First-principles data

aqueous [Zr(C7H5O2)(OH)3(H2O)2] complex, octahedral, singlet, ligand bound by 1 carboxyl O; ligand, in any protonation state: benzoate by B3LYP-D4/C-PCM with 12 explicit outer waters → mean bond length from Zr to the ligand's carboxyl O 2.186 Å, mean bond length from Zr to hydroxide 2.000 Å, mean bond length from Zr to water 2.323 Å, number of hydrogen bonds donated to the outer waters 6, number of hydrogen bonds accepted from the outer waters 5